{"compound": "rhombohedral Mg5OS4", "space_group": "R-3m", "method": "r²SCAN+rVV10", "net magnetization [Bohr magnetons per atom]": 0.00}
{"compound": "zircon-type TaBO4", "system": "temperature: 300", "method": "HSE06", "BTE-predicted c-direction phonon thermal conductivity κ_ph at 300 K in HSE06 [W m-1 K-1]": 55.58}
{"compound": "Lu3YC3", "space_group": "R3c", "system": "temperature: 600, bands: hse06, carriers: holes, doping: 19", "method": "r²SCAN's bands fitted to HSE06's (with spin-orbit coupling)", "E_g of the adopted band structure in HSE06 with spin-orbit interaction [eV]": 1.16}
{"compound": "(310) monoclinic Zr8Tc surface", "space_group": "C2/m", "method": "r²SCAN", "surface formation energy [J/m²]": 1.73}
{"compound": "Sr18NiTi6Ge2O36", "space_group": "Fmmm", "method": "r²SCAN", "crystal density [g/cm^3]": 5.24, "formation energy ΔE_cp relative to the most competing phases [meV per atom]": 11, "cohesive energy per atom [eV per atom]": 5.86}
{"compound": "orthorhombic VO", "space_group": "Cmcm", "method": "r²SCAN+U", "maximum local magnetic moment [μB]": 2.15, "μ_0M_s [T]": 0.00, "E(lowest non-FM order) − E(FM) [meV per magnetic atom]": -423.3}
{"compound": "Pt2HgCd", "space_group": "I4/mmm", "system": "(111) surface", "method": "r²SCAN", "surface formation energy [J/m²]": 1.12}
{"compound": "monoclinic Y2NbRu2", "space_group": "C2/c", "method": "r²SCAN", "net magnetization [Bohr magnetons per atom]": 0.00}
{"compound": "cristobalite-type BAsO4", "space_group": "I-4", "system": "temperature: 300", "method": "Boltzmann equation in PET-MAD, on a structure that the potential relaxed and DFT didn't", "mean phonon thermal conductivity κ_ph at 300 K from the Peierls-Boltzmann equation with a learned interatomic potential [W m-1 K-1]": 41.60, "lattice thermal conductivity along the most conductive direction at 300 K from the Boltzmann transport equation with a machine-learned potential [W m-1 K-1]": 43.92, "min. principal κ_L (300 K, BTE, MLIP) [W m-1 K-1]": 36.94, "κ_L anisotropy (max/min) at 300 K from the phonon BTE with an ML potential": 1.19, "mean lattice contribution to the thermal conductivity at 300 K with all elements monoisotopic (Boltzmann equation, machine-learnt potential) [W m-1 K-1]": 41.72, "mean relative phonon linewidth at 300 K (BTE, machine-learning potential) [%]": 0.70}
{"compound": "tetragonal Sc4ZrAu5", "space_group": "P4/m", "method": "r²SCAN", "DOS at the Fermi level [per eV per atom]": 0.62}
{"compound": "YZr2N3", "space_group": "I4/mmm", "system": "(001) surface", "method": "r²SCAN", "surface formation energy [J/m²]": 1.09}
{"compound": "cubic Pb2Rh2O7", "space_group": "Fd-3m", "method": "r²SCAN with the gap of HSE06, with independent particles", "imaginary refractive index k of the film at 248 nm": 1.23, "Re(ñ) of the film at 248 nm": 1.94}
{"compound": "monoclinic Sb2TeO8", "space_group": "P2_1/c", "method": "HSE06", "net magnetization [Bohr magnetons per atom]": 0.00}
{"compound": "TmCoC2", "space_group": "Amm2", "method": "r²SCAN", "E_f [eV per atom]": -0.43}
{"compound": "Ag2InAlTe4", "space_group": "I-4", "method": "r²SCAN", "calculated E_gap [eV]": 1.07}
{"compound": "Tb2Fe12As7", "space_group": "P-6", "system": "(21-30) surface", "method": "r²SCAN", "surface formation energy [J/m²]": 1.28}